CsAg3Se2 (P-3m1, #164) by GGA-PBE -> E_form -0.48 eV per atom
Mn8Zn5Al3 (I4/mmm, #139) by r²SCAN -> E_form -0.15 eV per atom
CsPb2Br4Cl (I4/mcm, #140) by r2SCAN+rVV10 -> E_form -1.42 eV per atom
Ti2Te2S (P-3m1, #164) by rev-vdW-DF2 -> E_form -1.05 eV per atom
Cs3Au2F9 (C2/m) by r²SCAN -> E_form -2.06 eV per atom
CdAu2Se2 (C222, #21) by r2SCAN+rVV10 -> E_form -0.19 eV per atom
Ti3CO2 (Immm, #71) by GGA-PBE -> E_form -1.98 eV per atom
CuSbCl6 (R3, #146) by r2SCAN+rVV10 -> E_form -0.87 eV per atom
RbSrCd4 (Imm2, #44) by r²SCAN -> E_form -0.18 eV per atom
LiLuGe2O6 (P312, #149) by r²SCAN -> E_form -2.40 eV per atom
FeSbO3 (Pcca) by r²SCAN -> E_form -1.50 eV per atom
TlAuI4 (C2/c, #15) by r2SCAN+rVV10 -> E_form -0.28 eV per atom
In2WO4 (Fd-3m, #227) by GGA-PBE -> E_form -1.54 eV per atom
CsCrVF6 (Imma) by r²SCAN -> E_form -3.16 eV per atom
K2CaSi4 (R3m) by r²SCAN -> E_form -0.16 eV per atom
cadmium (P-3m1, #164) by r²SCAN -> E_form 0.04 eV per atom [experiment: Cd (α): formation enthalpy = -0.14 kcal/mol (298 K, relative to γ-Cd)]